| crystal | symmetry | case | theory | density of states within about 0.2 eV of the Fermi energy [states/eV per atom] |
|---|---|---|---|---|
| Cu3Mg3P4 | P-43m, cubic | - | DFT (PBEsol) | 0.468 |
| CdAsI | P21/m, monoclinic | -3% biaxial strain in the (001) plane | rev-vdW-DF2 | 0.173 |